Calculated properties

Task: estimate the PET-OMAD-S (machine-learned potential) result for CdIn₄P₄S in R3m (remark: without LO-TO splitting).
Answer: highest zone-center phonon 326 cm-1

Q: What does AM05 give for SrRu₃Ga₂ in P6/mmm?
A: The formation energy is 0.0 eV/atom.

Task: estimate the r²SCAN result for InGaZnO4 in R3m (-4.5% uniaxial strain along [11-20]).
Answer: lowest optical phonon at the zone centre (negative if imaginary) 85.04 cm⁻¹, mean electronic relative permittivity 4.067 and long-wavelength refractive index (mean over directions) 2.017
Experimentally, unstrained InGaZnO4 (phase not stated) has an electronic permittivity of 3.6.

Q: What does GGA-PBEsol give for SnCdS₂ in P3̄m1?
A: The lowest optical phonon at the zone centre (negative if imaginary) is 45.89 cm⁻¹.

Q: What does LDA give for Zr3N2 in R-3m (at 4.5 GPa) (remark: doubtful: the average over energy may be far from the value at the Fermi level itself, and can even change the other way)?
A: The density of states within about 0.2 eV of the Fermi level is 0.520 states/eV per atom.

Task: estimate the B3PW91 result for alpha-calcium fluoride (started as Immm) (remark: doubtful: it includes the strain energy of another functional's geometry).
Answer: energy relative to the fluorite structure -0.530 meV/atom

Q: What does PET-OMat-S (machine-learned potential) give for TiCo₂Ge in Fm3̄m (remark: without LO-TO splitting)?
A: The highest zone-center phonon is 252 cm-1.

Q: What does GGA-PBEsol give for BaInAlTe₄ in P4/nbm (remark: doubtful)?
A: The static dielectric constant is 12.

Task: estimate the GW (G₀W₀@r2SCAN) result for Cd3Zn3Se2Te4 in Cm (on the lattice of Cd3Zn3S2Te4).
Answer: computed smallest direct gap 1.496 eV

Task: estimate the MACE-MPA-0 (machine-learned potential) result for Ti₃HfC₂N₂ in Cmmm.
Answer: shear modulus (Hill average) 201.3 GPa, Young's modulus (Hill average) 487.8 GPa, Poisson's ratio (Hill average) 0.212, longitudinal speed of sound in a polycrystal 8.604 km/s, transverse speed of sound in a polycrystal 5.203 km/s and elastic Debye temperature 783.3 K

Q: What does HSE06 give for Cu₂ZnHfS₄ in I4̄2m?
A: The computed smallest direct gap is 2.391 eV.

Q: What does HSE06 give for Pt5GaP in P4/mmm (-4.5% uniaxial strain along [110]) (remark: without LO-TO splitting)?
A: The highest zone-center phonon is 380 cm-1.

Task: estimate the LDA (VWN) result for MgAg₂Cu in I4/mmm (+2.4% biaxial strain in the (110) plane).
Answer: density of states within about 0.2 eV of the Fermi level 0.302 states/eV per atom and mean Fermi velocity 12.02 10⁵ m/s

Q: What does BLYP give for Ba₂Pd₂Si₃Ge₃ in C2?
A: The density of states within about 0.4 eV of the Fermi level is 0.398 states/eV per atom and the energy of mixing from BaPdSi3 and BaPdGe3 in the I4mm structure is 8.770 meV/atom.

Task: estimate the EAM (force field) result for ZrTiTa₄Mo₆ in C2/m (at 7.5 GPa) (remark: without LO-TO splitting).
Answer: highest zone-center phonon 291 cm-1

Task: estimate the r²SCAN result for HgSiF6 in R-3 (remark: without LO-TO splitting).
Answer: highest zone-center phonon 697 cm-1

Task: estimate the r2SCAN+D3(BJ)-ATM result for LiLuTe2 in P-3m1.
Answer: computed band gap 1.3 eV

Q: What does HSE06 give for Ba₂ZrFeO₆ in Fm3̄m?
A: The formation energy is -2.7 eV/atom.

Task: estimate the r²SCAN result for CuGa₂AsS₂ in I4̄m2 (+2% uniaxial strain along [100]).
Answer: volume 20 Å³/atom

Task: estimate the r²SCAN result for FrLiHgTeSe in C2221.
Answer: formation energy -1.0 eV/atom

Task: estimate the r²SCAN result for CsBi₂F₇ in Cmmm (+1.5% uniaxial strain along [001]) (remark: without LO-TO splitting).
Answer: highest zone-center phonon 454 cm-1

Q: What does LDA give for LuCuO₂ in R3̄m?
A: The formation energy is -2.6 eV/atom.

Q: What does GGA-PBEsol give for BaTiP2O8 in P-3m1?
A: The elastic constant C33 is 84.61 GPa, the elastic constant C44 is 42.59 GPa, the Poisson's ratio (Hill average) is 0.271, the longitudinal speed of sound in a polycrystal is 6.007 km/s, the transverse speed of sound in a polycrystal is 3.369 km/s and the elastic Debye temperature is 463.8 K.

Task: estimate the GGA-PBEsol result for MnFe₂Pt₃ in P4/mmm (remark: not the ground state).
Answer: formation energy -0.1 eV/atom